| compound | symmetry | system | theory | remark | result | expt. |
|---|---|---|---|---|---|---|
| K2NiPbN6O12 | Fm-3 | neutral K vacancy, 44-atom cell | r2SCAN+rVV10 | - | total magnetization of the cell 3 Bohr magnetons; highest spin moment of any atom 1.286 Bohr magnetons | - |
| B2 MnPd | - | - | r2SCAN+SOC | not the ground state | DOS within ~0.4 eV of E<sub>F</sub> 0.403 states/eV per atom; highest spin moment of any atom 4.148 Bohr magnetons; largest orbital moment magnitude on any atom 0.024 Bohr magnetons | MnPd (CuAuI type, P4/mmm): ordered moment 4.4 μB (for Mn, 298 K, neutron diffraction) |